Within r2SCAN, CuCo4S8 [F-43m] is found to have a copper 3d occupation number per atom of 9.5, a mean energy of the filled copper 3d states measured from the Fermi level of -2.98 eV, a cobalt 3d occupation number per atom of 7.6, a mean energy of the filled cobalt 3d states measured from the Fermi level of -1.88 eV, a sulfur 3p occupation number per atom of 4.5 and a mean energy of the filled sulfur 3p states measured from the Fermi level of -3.73 eV.
Within r²SCAN+U, Fe<sub>3</sub>Al<sub>2</sub>Si<sub>3</sub>O<sub>12</sub> [Cc, no. 9] is found to have an iron 3d occupation number per atom of 6.2, a VBM-referenced center of mass of the occupied Fe 3d partial DOS of -3.38 eV, an aluminum 3p occupation number per atom of 0.7, a VBM-referenced center of mass of the occupied Al 3p partial DOS of -6.27 eV, a silicon 3p occupation number per atom of 0.9 and a VBM-referenced center of mass of the occupied Si 3p partial DOS of -6.07 eV.
monoclinic Na₃CeF₇ [Cm, no. 8] was studied in r2SCAN, where its cerium 5d occupation number per atom equals 1.2, its VBM-referenced center of mass of the occupied Ce 5d partial DOS equals -2.02 eV, its cerium 4f occupation number per atom equals 0.8, its VBM-referenced center of mass of the occupied Ce 4f partial DOS equals -0.97 eV, its fluorine 2p occupation number per atom equals 5.6 and its VBM-referenced center of mass of the occupied F 2p partial DOS equals -1.03 eV.
Ba2SmInSe5 [Cmc21] was studied in r²SCAN+rVV10, where its barium 5p occupation number per atom equals 6.0, its VBM-referenced center of mass of the occupied Ba 5p partial DOS equals -12.17 eV, its samarium 5d occupation number per atom equals 1.9, its indium 5s occupation number per atom equals 1.0, its VBM-referenced center of mass of the occupied In 5s partial DOS equals -5.86 eV and its indium 5p occupation number per atom equals 1.6.
Within r2SCAN, Mg<sub>6</sub>Ge<sub>2</sub>Si [Immm, no. 71] is found to have a germanium 4s occupation number per atom of 1.7, a VBM-referenced center of mass of the occupied Ge 4s partial DOS of -8.58 eV, a germanium 4p occupation number per atom of 4.7, a VBM-referenced center of mass of the occupied Ge 4p partial DOS of -2.28 eV, a silicon 3p occupation number per atom of 4.6 and a VBM-referenced center of mass of the occupied Si 3p partial DOS of -2.31 eV.
Sc<sub>2</sub>TaMn<sub>5</sub>B<sub>2</sub> [P4/mbm, no. 127] was studied in r2SCAN, where its boron 2p occupation number per atom equals 2.8 and its mean energy of the filled boron 2p states measured from the Fermi level equals -3.48 eV.
PtAuZn2 [Cmmm] was studied in r2SCAN, where its platinum 5d occupation number per atom equals 9.3, its mean energy of the filled platinum 5d states measured from the Fermi level equals -3.62 eV, its gold 5d occupation number per atom equals 9.7, its mean energy of the filled gold 5d states measured from the Fermi level equals -5.49 eV, its zinc 3d occupation number per atom equals 10 and its mean energy of the filled zinc 3d states measured from the Fermi level equals -7.86 eV.
Within r2SCAN, Mg<sub>2</sub>AuAl [P6<sub>3</sub>/mmc, no. 194] is found to have a gold 5d occupation number per atom of 9.7, a mean energy of the filled gold 5d states measured from the Fermi level of -6.23 eV, an aluminum 3p occupation number per atom of 3.2 and a mean energy of the filled aluminum 3p states measured from the Fermi level of -3.46 eV.
ordered Zr<sub>0.5</sub>Ti<sub>0.5</sub>Au<sub>2</sub> [P4/mmm, no. 123] was studied in r2SCAN, where its zirconium 4d occupation number per atom equals 3.2, its mean energy of the filled zirconium 4d states measured from the Fermi level equals -3.04 eV, its titanium 3d occupation number per atom equals 2.9, its mean energy of the filled titanium 3d states measured from the Fermi level equals -2.07 eV, its gold 5d occupation number per atom equals 9.6 and its mean energy of the filled gold 5d states measured from the Fermi level equals -5.35 eV.
LaNiPdSb2 [P4/nmm] was studied in r2SCAN, where its lanthanum 5d occupation number per atom equals 2.2, its mean energy of the filled lanthanum 5d states measured from the Fermi level equals -2.48 eV, its lanthanum 4f occupation number per atom equals 0.2, its mean energy of the filled lanthanum 4f states measured from the Fermi level equals -1.71 eV, its nickel 3d occupation number per atom equals 9.0 and its mean energy of the filled nickel 3d states measured from the Fermi level equals -1.69 eV.
GaH2P3O10·2H2O [P2/c] was studied in r²SCAN+rVV10, where its gallium 4s occupation number per atom equals 0.5, its VBM-referenced center of mass of the occupied Ga 4s partial DOS equals -7.30 eV, its gallium 4p occupation number per atom equals 0.8, its VBM-referenced center of mass of the occupied Ga 4p partial DOS equals -5.09 eV, its hydrogen 1s occupation number per atom equals 0.4 and its VBM-referenced center of mass of the occupied H 1s partial DOS equals -6.38 eV.
MgHfIrPt [I-4m2, no. 119] was studied in r2SCAN, where its hafnium 5d occupation number per atom equals 3.1, its mean energy of the filled hafnium 5d states measured from the Fermi level equals -3.51 eV, its iridium 5d occupation number per atom equals 8.2, its mean energy of the filled iridium 5d states measured from the Fermi level equals -3.06 eV, its platinum 5d occupation number per atom equals 9.0 and its mean energy of the filled platinum 5d states measured from the Fermi level equals -4.24 eV.